We ran r2SCAN meta-GGA on PtTiGeSi in P4mm and found that its formation energy is -0.43 eV atom⁻¹.

We ran r2SCAN+D3(BJ)-ATM on C2H8NO2P in No. 14 and found that its formation energy is -0.67 eV atom⁻¹.